Computed values

crystal, space group, functional, remark, me* [m0]
Cs2TeI4, I4/mmm, r2SCAN, -, 0.59
Mg3Zn3S2Se2Te2, P1, PBEsol, -, 0.15
Zn5In2S8, I-4m2, r2SCAN+D3(BJ)-ATM, -, 0.20
PbCd2SSe2, P-3m1, r2SCAN, -, 0.21
Ca2InIO6, R3, r2SCAN, doubtful, 1.21
YBi3O2S4, Cm, PBEsol, -, 0.21
MgBeZn2S4, P3m1, PBEsol+U, -, 0.24
Mg2HgZnSe4, I-42m, r2SCAN, -, 0.15
Al4PN3, Pm-3m, r2SCAN, -, 0.27
BaPb2I6, R-3m, optB88-vdW, -, 0.39
Te2As2S, R-3m, r2SCAN+D3(BJ), -, 0.11
ZrAuAl, F-43m, mTASK, -, 0.42